{"compound": "Ge(111) with a single hydrogen atom chemisorbed on each first-layer germanium atom", "system": "etch step (*Ge)2GeF2 + HCl(g) → (*Ge)GeClF2 + *GeH (HCl breaking the Ge-Ge back bond; once the site has reacted with 1 HF), simulation cell of 1.25 nm²", "method": "RPBE//r2SCAN+rVV10", "remark": "r2SCAN+rVV10 missed its lab check on barriers", "activation energy from the adsorbed state [eV]": 1.86, "transition state energy ETS referenced to the free reactants [eV]": 1.81, "reverse barrier [eV]": 1.51}
{"compound": "β-Si3N4(0001) slab capped with 6.0 NH2/nm² and 6.0 NH/nm²", "system": "etch step (*N)SiF3 + PF3(g) → *N(PF2) + SiF4(g) (PF3 breaking the last Si-N back bond; once the site has reacted with 2 HF), simulation cell of 1.50 nm²", "method": "RPBE//r2SCAN+rVV10", "remark": "r2SCAN+rVV10 missed its lab check on barriers", "activation energy from the adsorbed state [eV]": 2.30, "transition state energy ETS referenced to the free reactants [eV]": 2.44, "reverse barrier from the adsorbed products [eV]": 1.94, "largest forward energy span between any two states of the reaction profile, including desorption [eV]": 2.44}
{"compound": "(101) surface of α-cristobalite SiO2 with 4.9 Q³ silanols per nm²", "system": "reaction O-InMe(dmp)* + H2O → O-In(OH)(dmp)* + CH4 (co-reactant's ligand exchange; following O-H* + InMe2(dmp) → O-InMe(dmp)* + CH4; the grafted In is bonded to one O of the surface; dmp = 3-dimethylaminopropyl), in-plane supercell area of 1.63 nm²", "method": "RPBE//r2SCAN+rVV10", "remark": "r2SCAN+rVV10 missed its lab check on barriers", "activation energy from the adsorbed state [eV]": 1.27, "transition state energy ETS referenced to the non-interacting reactants [eV]": 0.93, "reverse barrier from the adsorbed products [eV]": 1.74}
{"compound": "(0001) surface of α-Al2O3, hydroxylated with 15.3 bridging OH per nm²", "system": "reaction O-SiH3* + H2O → O-SiH2(OH)* + H2 (co-reactant's ligand exchange; following O-H* + SiH3(NiPr2) → O-SiH3* + HNiPr2; the grafted Si is bonded to one O of the surface), in-plane supercell area of 1.37 nm²", "method": "RPBE//r2SCAN+rVV10", "remark": "r2SCAN+rVV10 missed its lab check on barriers", "activation energy from the adsorbed state [eV]": 1.74, "transition state energy ETS referenced to the non-interacting reactants [eV]": 1.49, "reverse barrier from the adsorbed products [eV]": 2.32}
{"compound": "bare AlN(10-10)", "system": "etch step CH2F2(g) → CH2 (on 1 N) + 2 F (each on 1 Al), with the surface's Al-N formed, and Al-N parted (CH2F2 breaking its C-F bond), 0.93 nm² cell", "method": "RPBE//r2SCAN+rVV10", "remark": "not checked against measurements; crowded by its periodic images", "activation energy from the adsorbed state [eV]": 0.64, "transition state energy ETS referenced to the free reactants [eV]": 0.48, "reverse barrier [eV]": 5.21}
{"compound": "hydroxylated HfO2(-111) of the monoclinic phase, with 2.3 terminal and 2.3 bridging OH groups per nm²", "system": "reaction O-H* + Si3H8 → O-SiH2(SiH3)* + SiH4 (first ligand exchange), in-plane supercell area of 1.31 nm²", "method": "RPBE//r2SCAN+rVV10", "remark": "r2SCAN+rVV10 missed its lab check on barriers", "activation energy from the adsorbed state [eV]": 0.97, "transition state energy ETS referenced to the non-interacting reactants [eV]": 1.27, "reverse barrier from the adsorbed products [eV]": 1.52, "maximum rise in energy from any state to a later one on the full reaction and desorption profile [eV]": 1.27}
{"compound": "5-coordinated surface site of GaF3 (01-12)", "system": "ligand transfer F* + SiCl4 → Cl* + SiFCl3, which hands Cl to a top Ga atom (originally bonded to 5 F; already with 1 Cl in place of as many F), surface area of 2.01 nm² per cell", "method": "RPBE//r2SCAN+rVV10", "remark": "r2SCAN+rVV10 missed its lab check on barriers; a higher saddle may lie on the way; other bonds change too; the saddle covers only a later part of the step", "activation energy from the adsorbed state [eV]": 0.45, "apparent activation barrier relative to the separated reactants [eV]": 0.91}
{"compound": "dimer-reconstructed Si(100)-(2×1) surface with each dimer atom capped by one H", "system": "etch step (*Si)SiF3 + HF(g) + NH3(g) → *SiH + NH3(g) + SiF4(g) (HF breaking the last Si-Si back bond, with NH3 as the proton's relay; once the site has reacted with 2 HF), surface area of 1.18 nm² per cell", "method": "HSE06-D3(BJ)//r2SCAN+rVV10", "remark": "r2SCAN+rVV10 missed its lab check on barriers; a higher saddle may lie on the way", "activation energy from the adsorbed state [eV]": 0.57}
{"compound": "clean AlAs(001)-c(4×4)β", "system": "reaction Ga(CH3)3(g) → Ga(CH3)2* + CH3* (dissociative adsorption) at the two atoms of one dimer (bare As and bare As), the dimer is the middle one of its block, 1.28 nm² cell", "method": "rev-vdW-DF2//r2SCAN+rVV10", "remark": "r2SCAN+rVV10 missed its lab check on barriers; a lower path may exist", "activation energy from the adsorbed state [eV]": 1.38, "relative energy of the transition state (zero = separated reactants) [eV]": 0.84, "reverse barrier [eV]": 1.76, "overall barrier height, largest energy difference between any state and a later, higher one [eV]": 1.38}
{"compound": "amorphous In2O3", "system": "reaction In-O + H2 → In-H + H-O of one molecule with one In-O bond, at one 2.23 Å bond picked as typical, with the attacked In bonded to 6 O, and the leaving O to 4 In at angles of 101°, 103° and 114° to the bond", "method": "PBE0-D3(BJ) on r2SCAN+rVV10 geometries", "remark": "barely checked against measurements; a learned potential made the glass; other bonds change too; probably about 0.2 eV too low, to judge by coupled cluster on molecules; the search is unsure in glasses with a metal; reducing the cations instead may be far more favourable", "transition-state energy above the molecule's lowest state beside the bond [eV]": 0.58}
{"compound": "β-ZrF4(100)", "system": "ligand transfer F* + HBr → Br* + HF, which hands Br to a top Zr atom (originally bonded to 6 F), 1.54 nm² cell", "method": "RPBE//r2SCAN+rVV10", "remark": "r2SCAN+rVV10 missed its lab check on barriers; a barrierless path may exist", "activation energy from the adsorbed state [eV]": 0.31, "apparent activation barrier relative to the separated reactants [eV]": 0.57, "reverse barrier from the adsorbed products [eV]": 0.11}
{"compound": "H-terminated Ge(001)-(2×1)", "system": "reaction Ge2H6(g) + H* → GeH3* + GeH4(g) (exchange with a surface group; the molecule's Ge atom gives one of its own H atoms to the leaving group, and takes the surface's) at a surface Sn atom next to Ge, A = 2.56 nm² per surface cell", "method": "RPBE//r2SCAN+rVV10", "remark": "not checked against measurements; a lower path may exist", "activation energy from the adsorbed state [eV]": 1.24, "relative energy of the transition state (zero = separated reactants) [eV]": 1.58, "maximum uphill energy along the full pathway through desorption, from any state to any later one [eV]": 1.58}
{"compound": "clean cation-polar (A) GaAs(111)-2×2 surface", "system": "reaction PH2C(CH3)3(g) → PHC(CH3)3* + H* (dissociative adsorption; PHC(CH3)3 goes to the Ga atom and H to the As atom) at two bonded surface atoms (bare Ga and bare As), A = 1.66 nm² per surface cell", "method": "rev-vdW-DF2//r2SCAN+rVV10", "remark": "r2SCAN+rVV10 missed its lab check on barriers", "activation energy from the adsorbed state [eV]": 1.35, "relative energy of the transition state (zero = separated reactants) [eV]": 0.59, "reverse barrier [eV]": 0.78}